Simulation summary

- Bi3SbS6, freestanding sheet: rSCAN (remark: doubtful: it includes the strain energy of another functional's geometry) formation energy per atom -0.37 eV/atom
- Cs2PbGeI6 [#225]: r2SCAN formation energy per atom -1.19 eV/atom
- GeTiO4 [#31]: r2SCAN (remark: doubtful: it includes the strain energy of another functional's geometry) formation energy per atom -2.59 eV/atom
- InB5N3Sb3 [C2]: PBEsol (remark: doubtful: it includes the strain energy of another functional's geometry) formation energy per atom 0.19 eV/atom
- ordered Ge0.5Si0.5O2 [#186]: MS2 (remark: doubtful: it includes the strain energy of another functional's geometry) formation energy per atom -2.19 eV/atom
- ZrMoSi4 [#67]: optB88-vdW formation energy per atom -0.27 eV/atom
- ZrW2TiSi4 [#6]: r2SCAN (remark: doubtful: it includes the strain energy of another functional's geometry) formation energy per atom -0.36 eV/atom
- Hf4InAlC2 [P-6m2]: PBEsol formation energy per atom -0.77 eV/atom